Computed values

| crystal | symmetry | system | functional | remark | result |
|---|---|---|---|---|---|
| zinc blende magnesium selenide | - | $\mathrm{In_{Mg}}$ center, 1 out of 27 | DFT-PBEsol | - | a-axis length 5.957 Å; ⟨d$_{NN}$⟩ (dopant site, 4-fold coordination) 2.729 Å; change in cell volume per atom 1.032 % |
| GeAsSe | - | free-standing 2D crystal | DFT-PBE | - | E$_{vac}$ − E$_{VBM}$ 5.53 eV |
| monoclinic ZrTa$_{2}$Nb$_{3}$N$_{6}$ | Pm, monoclinic | - | DFT-PBEsol | - | DOS within ~0.4 eV of E$_{F}$ 0.276 states/eV per atom |
| cubic Ru$_{3}$RhAl$_{4}$ | Im$\bar{3}$m, cubic | $\mathrm{Pt_{Rh}}$ center, 1 out of 4 | DFT-PBEsol | - | substitution energy -0.34 eV |
| orthorhombic Ti$_{9}$WGe$_{6}$ | Amm2, orthorhombic | $\mathrm{V_{Ge}}^{×}$ center (site 4 of 4), 32-atom supercell, elemental reference states | DFT-PBE | - | formation energy E$_{f}$ 3.49 eV |
| Li2AgAl | F-43m | Zn substituting for Al, 1 in 8 | DFT-PBEsol | - | a-axis length 6.222 Å; ⟨d$_{NN}$⟩ (dopant site, 8-fold coordination) 2.681 Å; change in cell volume per atom -0.147 % |
| monoclinic Ge$_{5}$HfN$_{8}$ | Pm, monoclinic | - | AM05 | - | calculated maximum gap around the Fermi energy 1.590 eV; calculated E$_{LUMO}$ − E$_{HOMO}$ 1.590 eV |
| AgAl | - | film with its surfaces parallel to the (11$\bar{2}$0) planes, ~9 Å thick | DFT (LDA) | doubtful | DOS within ~0.2 eV of E$_{F}$ 0.430 states/eV per atom |